Calculated properties

With r2SCAN, we obtain for MgNbOsGa in F-43m a harmonic average of the effective mass of holes over crystal directions of 0.451 m₀.